Simulation summary

| compound | space group | case | theory | result |
|---|---|---|---|---|
| Ti2NbC3 | Pnma | - | r²SCAN | surface energy of the lowest termination of the easiest face at the C-rich limit 1.61 J/m²; work function of the lowest termination of the easiest face at the C-rich limit 3.90 eV |
| Ta2Mo2C3 | C2/m | - | r²SCAN | surface energy of the lowest termination of the easiest face at the C-rich limit 1.87 J/m²; work function of the lowest termination of the easiest face at the C-rich limit 3.89 eV |
| Ta$_4$C$_3$ | R3m | - | r²SCAN | surface energy of the lowest termination of the easiest face at the C-rich limit 3.48 J/m² |
| GaTi$_3$C$_2$ MAX phase | - | - | r²SCAN | surface energy of the lowest termination of the easiest face at the C-rich limit 1.32 J/m²; work function of the lowest termination of the easiest face at the C-rich limit 4.53 eV |
| Ta$_2$Zr$_2$C$_3$ | C2/m | - | r²SCAN | surface energy of the lowest termination of the easiest face at the C-rich limit 2.38 J/m² |
| Mo$_2$Zr$_2$C$_3$ | R$\bar{3}$m | rich: C | r²SCAN | surface energy of the lowest termination of the easiest face at the C-rich limit 1.58 J/m²; work function of the lowest termination of the easiest face at the C-rich limit 3.72 eV |
| V$_2$Hf$_2$C$_3$ | C2/m | - | r²SCAN | surface energy of the lowest termination of the easiest face at the C-rich limit 2.12 J/m²; work function of the lowest termination of the easiest face at the C-rich limit 3.93 eV |
| Cr$_2$Ti$_2$C$_3$ | C2/m | - | r²SCAN | surface energy of the lowest termination of the easiest face at the C-rich limit 2.26 J/m²; work function of the lowest termination of the easiest face at the C-rich limit 4.28 eV |